hybrid DFT (HSE06) run on tetragonal NdScSb [I4/mmm, No. 139] finished: calculated band gap = 0.00 eV
DFT (r2SCAN) run on SnPbGe4Si10 [Amm2], +1.5% biaxial strain in the (010) plane finished: calculated minimum vertical band gap = 0.499 eV